Calculations on rhombohedral Sc2CF2 (R-3m, #166) (+2.25% equibiaxial strain in (0001)) with PET-MAD-S 1.6+D3(BJ) (machine-learned potential) yield an energy relative to the unstrained cell of 11.26 meV/atom and a mean in-plane stress, positive in tension of 6.012 GPa.
Calculations on InGaSeS (Pm) with HSE yield a formation energy of -0.5 eV/atom.
Calculations on Al6As5Sb (P3m1) (+1.5% biaxial strain in the (0001) plane) with PET-OMat-S+D3(BJ) (machine-learned potential) yield a mean lattice thermal conductivity at 300 K of 30.03 W/(m K), a lattice thermal conductivity across the c axis at 300 K of 35.86 W/(m K), a lattice thermal conductivity along the c axis at 300 K of 18.36 W/(m K) and a mean lattice thermal conductivity at 300 K with a single isotope of each element of 30.20 W/(m K).
With DFT-LDA, we obtain for tetragonal Y3ScIr4 intermetallic (P4/mmm, #123) (remark: doubtful: it includes the strain energy of another functional's geometry) a formation energy of -0.8 eV/atom.